| formula | symmetry | theory | result |
|---|---|---|---|
| BaAgCu2Cl6 | P-1 | r2SCAN+U+rVV10 | electrons per atom (filled shells, Cl 3p) 5.6; band centre from the Fermi level (filled shells, Cl 3p) -2.91 eV |
| C9H12N6O5 | P-1 | r2SCAN+rVV10 | electrons per atom (filled shells, C 2p) 2.3; band centre from the valence band top (filled shells, C 2p) -6.22 eV; electrons per atom (filled shells, H 1s) 0.6; band centre from the valence band top (filled shells, H 1s) -6.47 eV; electrons per atom (filled shells, O 2p) 4.6; band centre from the valence band top (filled shells, O 2p) -3.87 eV |
| ZnVGd2As2O2 | P-4m2 | r²SCAN | electrons per atom (filled shells, O 2p) 4.8; band centre from the Fermi level (filled shells, O 2p) -4.76 eV |
| CrCoTe2 | P2_1/c | r2SCAN+rVV10 | electrons per atom (filled shells, Te 5p) 4.4; band centre from the Fermi level (filled shells, Te 5p) -3.20 eV |
| Np2CdLiO8 | Cmm2 | r2SCAN+U | electrons per atom (filled shells, Cd 4d) 9.9; band centre from the valence band top (filled shells, Cd 4d) -6.58 eV; electrons per atom (filled shells, Np 6d) 1.6; band centre from the valence band top (filled shells, Np 6d) -3.52 eV; electrons per atom (filled shells, Np 5f) 3.5; band centre from the valence band top (filled shells, Np 5f) -1.91 eV |
| AgVO3 | R-3 | r²SCAN | electrons per atom (filled shells, Ag 4d) 9.8; band centre from the valence band top (filled shells, Ag 4d) -1.82 eV; electrons per atom (filled shells, V 3d) 2.9; band centre from the valence band top (filled shells, V 3d) -4.14 eV; electrons per atom (filled shells, O 2p) 4.8; band centre from the valence band top (filled shells, O 2p) -3.56 eV |
| Sn4Ag3MgLa2 | P-4m2 | r²SCAN | electrons per atom (filled shells, La 5d) 2.1; band centre from the Fermi level (filled shells, La 5d) -2.17 eV; electrons per atom (filled shells, La 4f) 0.2; band centre from the Fermi level (filled shells, La 4f) -1.36 eV; electrons per atom (filled shells, Ag 4d) 9.8; band centre from the Fermi level (filled shells, Ag 4d) -5.38 eV |
| AcBN2 | P-1 | r²SCAN | electrons per atom (filled shells, Ac 6d) 1.2; band centre from the valence band top (filled shells, Ac 6d) -2.39 eV; electrons per atom (filled shells, Ac 5f) 0.4; band centre from the valence band top (filled shells, Ac 5f) -1.96 eV; electrons per atom (filled shells, B 2p) 1.2; band centre from the valence band top (filled shells, B 2p) -4.15 eV |
| Sn2Fe3Ge | P6/mmm | r²SCAN | electrons per atom (filled shells, Ge 4s) 1.6; band centre from the Fermi level (filled shells, Ge 4s) -8.91 eV; electrons per atom (filled shells, Ge 4p) 2.9; band centre from the Fermi level (filled shells, Ge 4p) -3.46 eV |
| RuLaH5 | P2_1/m | r²SCAN | electrons per atom (filled shells, La 5d) 1.8; band centre from the Fermi level (filled shells, La 5d) -4.43 eV; electrons per atom (filled shells, La 4f) 0.2; band centre from the Fermi level (filled shells, La 4f) -3.18 eV; electrons per atom (filled shells, Ru 4d) 7.4; band centre from the Fermi level (filled shells, Ru 4d) -3.42 eV |
| Pt2Pd2RhFe | Pmc2_1 | r²SCAN | electrons per atom (filled shells, Fe 3d) 6.4; band centre from the Fermi level (filled shells, Fe 3d) -3.96 eV; electrons per atom (filled shells, Rh 4d) 8.3; band centre from the Fermi level (filled shells, Rh 4d) -2.72 eV; electrons per atom (filled shells, Pd 4d) 9.3; band centre from the Fermi level (filled shells, Pd 4d) -2.91 eV |
| RhRuY2 | P4/mmm | r²SCAN | electrons per atom (filled shells, Y 4d) 2.0; band centre from the Fermi level (filled shells, Y 4d) -2.06 eV; electrons per atom (filled shells, Ru 4d) 7.5; band centre from the Fermi level (filled shells, Ru 4d) -1.47 eV; electrons per atom (filled shells, Rh 4d) 8.4; band centre from the Fermi level (filled shells, Rh 4d) -2.26 eV |
| Bi2La2O7 | P2_1 | r²SCAN | electrons per atom (filled shells, Bi 6p) 1.2; band centre from the valence band top (filled shells, Bi 6p) -4.35 eV; electrons per atom (filled shells, O 2p) 4.9; band centre from the valence band top (filled shells, O 2p) -2.73 eV |
| SnO | I4/m | r2SCAN+rVV10 | electrons per atom (filled shells, Sn 5s) 1.5; band centre from the valence band top (filled shells, Sn 5s) -4.98 eV; electrons per atom (filled shells, Sn 5p) 1.3; band centre from the valence band top (filled shells, Sn 5p) -3.48 eV; electrons per atom (filled shells, O 2p) 5.0; band centre from the valence band top (filled shells, O 2p) -4.36 eV |
| AuY6Te3Se2 | C2/m | r2SCAN+rVV10 | electrons per atom (filled shells, Y 4d) 2.2; band centre from the Fermi level (filled shells, Y 4d) -3.10 eV; electrons per atom (filled shells, Au 5d) 9.4; band centre from the Fermi level (filled shells, Au 5d) -5.40 eV; electrons per atom (filled shells, Te 5s) 1.6; band centre from the Fermi level (filled shells, Te 5s) -12.65 eV |
| NiPt | Pmmn | r²SCAN | electrons per atom (filled shells, Ni 3d) 8.7; band centre from the Fermi level (filled shells, Ni 3d) -2.18 eV; electrons per atom (filled shells, Pt 5d) 9.0; band centre from the Fermi level (filled shells, Pt 5d) -3.75 eV |